Computed values

## CdS (P6₃mc), at 6 GPa
DFT-HSE06 results
computed min. direct gap: 2.408 eV
lab value: CdS (β, zincblende, F-43m) at ambient pressure: band gap = 2.5 eV